DFT results

Task: estimate the HSE06 result for the complex formed by B incorporated on the Ga sublattice and Al incorporated on the Ga sublattice (BGa–AlGa) in GaN (charge +1, spin 1/2, about Cs symmetry, nucleus: Ga with 4 N at 1.93 to 2.05 Å, 5.23 Å from the atom with the most spin, mean of 2 alike).
Answer: ⁶⁹Ga quadrupole coupling constant 24.9 MHz, η 0.03, spin-up minus spin-down electron count in the atom's Voronoi cell 0.001 electrons, spin-up minus spin-down p occupation in the atom's PAW sphere 0.001 electrons and atomic d spin population ρ_d (PAW sphere) 0.001 electrons